DFT results

When RbSbTeO₆ in P312 is calculated with r2SCAN meta-GGA, the quadrupole coupling size (O) is 6.82 MHz and the highest NQR line (O) is 1.85 MHz.